[r²SCAN] SrIrPdGaSn (P4/nmm): density of states at the Fermi level = 0.53 per eV per atom